Task: estimate the rMGGAC result for SrPtSn (P213).
Answer: mean density of states in a window of roughly ±0.4 eV centred on EF 0.379 states/eV per atom

Task: estimate the LDA result for LiMnSb (P4/nmm) (remark: not the ground state).
Answer: net magnetization 1.19 Bohr magnetons per atom

Q: What does r²SCAN give for CuInSnTeSe3 (P1) (-1.2% [010] uniaxial strain)?
A: The cell volume per atom is 28.3 Å^3/atom.

Task: estimate the HSE06 result for ordered Hf0.75Ti0.25O2 (Pmmm) (external pressure of 4.5 GPa).
Answer: computed bandgap energy 3.13 eV

Task: estimate the r²SCAN0 result for ZnAl4As4Te (R3m) (on the lattice of ZnAl4As4Se).
Answer: computed direct band gap 3.343 eV

Task: estimate the r²SCAN result for Fe4Si3Ge3 (C222) (+1.5% uniaxial strain along [001]).
Answer: unit-cell edge length a 7.580 Å, cell length b 7.612 Å, unit cell dimension c 8.763 Å, theoretical density 6.904 g cm⁻³, average nearest-neighbor distance ⟨dNN⟩ 2.261 Å and shortest bond length from Fe to its first coordination sphere 2.238 Å

Q: What does GGA-PBEsol give for Sc4CuSeS2 (P2/m)?
A: The ΔHf is -1.43 eV atom⁻¹.

Task: estimate the MACE-MPA-0 (machine-learned potential) result for Cu2HfSSe2 (C2/m) (-2.4% uniaxial strain along [010]).
Answer: strain energy per atom 3.233 meV atom⁻¹ and σ_uniaxial (tensile > 0) -2.074 GPa